{"compound": "Hg4S3Se", "space_group": "P3m1", "system": "at the lattice parameters of Cd4S3Se", "method": "SevenNet-l3i5 (machine-learned potential)", "C44 [GPa]": 9.91, "Poisson's ratio (Voigt–Reuss–Hill average)": 0.402, "polycrystalline longitudinal sound velocity [km/s]": 3.051, "transverse wave speed c_T in a polycrystalline solid [km/s]": 1.234, "elastic-constant Debye temperature T_D [K]": 138.4}
{"compound": "Li3In", "space_group": "Fm-3m", "method": "revPBE", "C44 [GPa]": 28.22, "Poisson's ratio (Voigt–Reuss–Hill average)": 0.237, "polycrystalline longitudinal sound velocity [km/s]": 3.852, "transverse wave speed c_T in a polycrystalline solid [km/s]": 2.261, "elastic-constant Debye temperature T_D [K]": 278.6}
{"compound": "CdMgPt4", "space_group": "P-6", "method": "SevenNet-0 (machine-learned potential)", "C44 [GPa]": 24.85, "Poisson's ratio (Voigt–Reuss–Hill average)": 0.410, "polycrystalline longitudinal sound velocity [km/s]": 3.573, "transverse wave speed c_T in a polycrystalline solid [km/s]": 1.395, "elastic-constant Debye temperature T_D [K]": 185.0}
{"compound": "ZrPtGe", "space_group": "F-43m", "method": "DFT (PBE)", "C44 [GPa]": 73.47, "Poisson's ratio (Voigt–Reuss–Hill average)": 0.318, "polycrystalline longitudinal sound velocity [km/s]": 4.742, "transverse wave speed c_T in a polycrystalline solid [km/s]": 2.448, "elastic-constant Debye temperature T_D [K]": 301.1}